Simulation summary

When a neutral zinc monovacancy (V_Zn) in GdY₂Zn₃ intermetallic (space group P4/mmm) is calculated with r2SCAN, the vacancy formation energy of the most electronegative element is 1.29 eV and the ΔM_tot per vacancy is -0.02 μB.